Q: What does HSE06 give for LaBiAl2O6 in #26?
A: The magnetization M is 0.00 μ_B/atom.

Task: estimate the r2SCAN result for Na5Ca7Co4N12 in #6.
Answer: atomic volume 14.9 Å³ per atom